Simulation summary

tetragonal HfZn8 in I4/mmm, #139 by SCAN+rVV10 => near-Fermi-level density of states (DOS, window half-width ≈ 0.2 eV) 0.310 states/eV per atom